r²SCAN on HSE06 geometries run on β-silicon nitride (space group No. 176), substitutional Mn impurity at the Si site (Mn_Si), charge 0, spin 3/2, about Cs symmetry, nucleus: Mn with 4 N at 1.80 to 1.85 Å, part of the defect and with the most spin (remark: transition-metal guests' couplings missed their lab check; the orbital term is left out, and may be large) finished: isotropic hyperfine constant a of ⁵⁵Mn = -71.3 MHz, ⁵⁵Mn anisotropic hyperfine coupling b (A∥ = a + 2b) = -32.0 MHz
PBEsol on HSE06 geometries run on diamond cubic silicon, substitutional Mn atom (Mn_Si), charge 0, spin 3/2, about C3v symmetry, nucleus: Mn with 4 Si at 2.42 to 2.48 Å, part of the defect and with the most spin (remark: transition-metal guests' couplings missed their lab check; may be spin-contaminated; the orbital term is left out, and may be large) finished: isotropic hyperfine constant a of ⁵⁵Mn = -32.0 MHz, ⁵⁵Mn anisotropic hyperfine coupling b (A∥ = a + 2b) = 13.6 MHz
DD-PBE0 on HSE06 geometries run on bixbyite In2O3 (space group Ia-3), Mn on In's site, charge 0, spin 2, on the In site with 6 O at a mean 2.19 Å, about C2 symmetry, nucleus: Mn with 6 O at 1.93 to 2.30 Å, part of the defect and with the most spin (remark: transition-metal guests' couplings missed their lab check; the orbital term is left out, and may be large) finished: isotropic hyperfine constant a of ⁵⁵Mn = -100 MHz, ⁵⁵Mn anisotropic hyperfine coupling b (A∥ = a + 2b) = 28.8 MHz
DD-PBE0 on HSE06 geometries run on 4H-silicon carbide, substitutional Mn impurity at the Si site (Mn_Si), 4H polytype, charge -1, spin 2, on the quasi-cubic site of Si, about Cs symmetry, nucleus: Mn with 4 C at 2.01 to 2.04 Å, part of the defect and with the most spin (remark: transition-metal guests' couplings missed their lab check; the orbital term is left out, and may be large) finished: isotropic hyperfine constant a of ⁵⁵Mn = -70.6 MHz, ⁵⁵Mn anisotropic hyperfine coupling b (A∥ = a + 2b) = -19.1 MHz